Simulation summary

compound & symmetry & case & method & remark & result \\
\hline
CsMgAgS2 & Cmme & -3% biaxial strain in the (010) plane & r²SCAN & without LO-TO splitting & highest-frequency Γ mode without LO–TO splitting 406 cm-1 \\
BaAgI3 & C2/m & - & r²SCAN & - & cell volume per atom 41.7 Å³ per atom \\